Computed values

NbCoRh in Ima2 by r²SCAN => net magnetization 0.00 Bohr magnetons per atom
V4WRh5 in Pmmm by r²SCAN => net magnetization 0.00 Bohr magnetons per atom
PdCoV2 in P4/mmm, #123 by r²SCAN => net magnetization 0.00 Bohr magnetons per atom
GaScSr in P4/nmm, #129 by r²SCAN => net magnetization 0.00 Bohr magnetons per atom